Calculated properties

VW2 (space group I4/mmm, no. 139) was studied in vdW-DF3-opt1, where its volume equals 14.8 Å³ per atom.
wurtzite SiGe (space group P63mc) was studied in AM05, where its volume equals 21.7 Å³ per atom.